At the DD-PBE0 on HSE06 geometries level, Os replacing Ti (Os$_\text{Ti}$) in rutile titanium dioxide (charge 0, spin 1, about D2h symmetry, nucleus: Ti with 6 O at 1.91 to 2.00 Å, 3.59 Å from the atom with the most spin, mean of 4 alike) (remark: not checked against measurements) shows a C$_{Q}$(⁴⁷Ti) of -18.1 MHz.